Calculated properties

crystal; space group; case; functional; result
TiZrSe₂Te₂; C2/m, no. 12; -; optB88-vdW; electronic density of states near the Fermi level (within about 0.2 eV) 0.297 states/eV per atom
Fe₆InGaB; P6̄, no. 174; spins ferromagnetic; AM05; "electronic density of states near the Fermi level (within about 0.2 eV) 0.772 states/eV per atom; spin polarisation in the vicinity of the Fermi level -52.51 %; largest single-site spin moment (m_max) 2.479 μ_B"
Y₂Ru₃Cu; R3̄m, no. 166; +2.4% biaxial strain in the (0001) plane; r2SCAN; "electronic density of states near the Fermi level (within about 0.2 eV) 1.096 states/eV per atom; strain energy 17.77 meV atom⁻¹; ⟨σ∥⟩ (tension positive) 6.419 GPa"
WMoGeSi₃; P4mm, no. 99; -; r2SCAN; electronic density of states near the Fermi level (within about 0.2 eV) 0.077 states/eV per atom
Hf₄Ir₃Au; Pm, no. 6; -; r2SCAN+rVV10; electronic density of states near the Fermi level (within about 0.2 eV) 0.604 states/eV per atom
Mg₃NbAu₄; P4/mmm, no. 123; -; SCAN; electronic density of states near the Fermi level (within about 0.2 eV) 0.361 states/eV per atom
La₂Ni₂SnSiAs₂; P4mm, no. 99; -0.5% biaxial strain in the (001) plane; HSE06; "electronic density of states near the Fermi level (within about 0.2 eV) 0.448 states/eV per atom; strain energy 0.674 meV atom⁻¹; ⟨σ∥⟩ (tension positive) -0.722 GPa"
NiAuAgSn₂; P3m1, no. 156; -; OFR2; electronic density of states near the Fermi level (within about 0.2 eV) 0.325 states/eV per atom
ScPt₂Cd; P4/mmm, no. 123; -; WC; "electronic density of states near the Fermi level (within about 0.2 eV) 0.522 states/eV per atom; mean magnitude of the group velocity on the Fermi surface 4.600 10⁵ m/s"
MgLuPd4In2; R-3m; -; LDA (VWN); electronic density of states near the Fermi level (within about 0.2 eV) 0.370 states/eV per atom
HfAgZn₂; Fm3̄m, no. 225; -; r2SCAN; "electronic density of states near the Fermi level (within about 0.2 eV) 0.431 states/eV per atom; mean magnitude of the group velocity on the Fermi surface 5.582 10⁵ m/s"
VCu₂; Immm, no. 71; -; optB88-vdW; "electronic density of states near the Fermi level (within about 0.2 eV) 0.718 states/eV per atom; mean magnitude of the group velocity on the Fermi surface 2.702 10⁵ m/s"